DFT results

r2SCAN+rVV10 on rev-vdW-DF2 geometries run on (100) face of bare copper, ordered monolayer of the phosphonic acid C4H11O3P (R-PO(OH)2 → RPO3H* + ½ H2, R = butyl), molecular coverage 5.26 nm⁻², 2 per periodic cell (remark: not checked against measurements; a proton has passed between the heads, so the equation gives their average form) finished: grafting energy per molecule from the vapour onto the ungrafted surface (favourable when negative) = -2.27 eV
optB88-vdW on rev-vdW-DF2 geometries run on bare monoclinic HfO2(-111), ordered monolayer of the carboxylic acid C12H24O3 (R-COOH → RCOO* + H*, R = 11-hydroxyundecyl, H* on a surface anion), 2.29 molecules per nm², 1 per cell (remark: not checked against measurements) finished: grafting energy per molecule from the vapour onto the ungrafted surface (favourable when negative) = -3.84 eV
optB88-vdW on rev-vdW-DF2 geometries run on (110) face of bare molybdenum, ordered monolayer of the amine C10H6F17N (R-NH2 → RNH2*, R = 1H,1H,2H,2H-perfluorodecyl), molecular coverage 2.38 nm⁻², 1 per periodic cell (remark: not checked against measurements) finished: grafting energy per molecule from the vapour onto the ungrafted surface (favourable when negative) = -2.34 eV
BEEF-vdW on rev-vdW-DF2 geometries run on bare α-Al2O3(0001), ordered monolayer of the carboxylic acid C3H6O2 (R-COOH → RCOO* + H*, R = ethyl, H* on a surface anion), 2.56 molecules per nm², 1 per cell (remark: not checked against measurements) finished: grafting energy per molecule from the vapour onto the ungrafted surface (favourable when negative) = -2.16 eV
BEEF-vdW on rev-vdW-DF2 geometries run on (110) face of bare tungsten, ordered monolayer of the thiol C12H26S (R-SH → RS* + ½ H2, R = dodecyl), molecular coverage 3.54 nm⁻², 1 per periodic cell (remark: not checked against measurements) finished: grafting energy per molecule from the vapour onto the ungrafted surface (favourable when negative) = -2.96 eV, Φ_bare = 5.05 eV